DFT results

C dangling bond back-bonded to three Si atoms near the interface of SiO$_2$ on the polar (0001) and (000-1) faces of 4H-SiC, 0.8 Å into the 4H-SiC from interface 2, the C face, (000-1), of 4H-SiC against SiO2, total charge 0, reaction: C-H + H2O → C-OH + H2 by r2SCAN + harmonic transition-state theory (remark: one path at one site in one model; the reactants have a lower arrangement; only H's modes are counted, with one too many at the saddle; no tunnelling; not checked against measurements) -> kinetic isotope effect on the forward rate, hydrogen over deuterium (at 125 °C) 4.0, kinetic isotope effect on the forward rate, hydrogen over deuterium (at 400 °C) 2.0
an O vacancy near the interface of SiO2 on Si0.75Ge0.25(001) strained to Si, 0.9 Å into the Si0.75Ge0.25 from interface 1, total charge 0, reaction: Si-Si + H2O → Si-OH + H-Si by r2SCAN + harmonic transition-state theory (remark: one path at one site in one model; only H's modes are counted, with one too many at the saddle; no tunnelling; not checked against measurements) -> kinetic isotope effect on the forward rate, hydrogen over deuterium (at 125 °C) 2.9, kinetic isotope effect on the forward rate, hydrogen over deuterium (at 400 °C) 1.8, kinetic isotope effect on the reverse rate, hydrogen over deuterium (at 125 °C) 1.2, kinetic isotope effect on the reverse rate, hydrogen over deuterium (at 400 °C) 1.1